Simulation summary

crystal	space group	system	theory	WF [eV]
HoPtIn	P-62m	(11-21) surface, ending in 2 Pt over 2 Ho	r2SCAN meta-GGA	3.74
Bi4 Ca10 O3(001)	I4/mmm, #139	top layer O, then 2 Ca	r2SCAN+rVV10	3.56
Mg2ZnIn	P4/mmm	(001) surface, ending in In over Mg	r2SCAN meta-GGA	4.22
NaCl-type scandium monobismuthide(110)	-	top layer ScBi, then ScBi	r2SCAN+rVV10	4.14
Al20 Gd1 V2(110)	Fd$\bar{3}$m, #227	top layer 4.5 Al (out of 5 Al), then 2 Al	r2SCAN meta-GGA	4.12
Ge4 Nb3 Sc2(100)	Pnma, #62	top layer 3 Ge, then 3 Nb	r2SCAN meta-GGA	3.86
CsCl-type PdCu(111)	-	top layer a half-occupied layer of Pd, then Cu	r2SCAN meta-GGA	4.66
gamma′-tetrairon mononitride(100)	-	top layer Fe$_2$N, then 2 Fe	r2SCAN meta-GGA	4.20
C4 Rh1 Sc3(112)	Immm, #71	top layer C, then Sc	r2SCAN meta-GGA	3.53
Al2 Ga1 Ir2 Ni1 Ti3(131)	Amm2, #38	top layer NiAl, then TiGaAl	r2SCAN meta-GGA	4.50
ScZrAu2Ga2	P-6m2	(0001) surface, ending in Sc over Au	r2SCAN meta-GGA	2.57
Co1 Ge2 La1 Mn1(001)	I$\bar{4}$m2, #119	top layer a half-occupied layer of La, then Ge	r2SCAN meta-GGA	2.11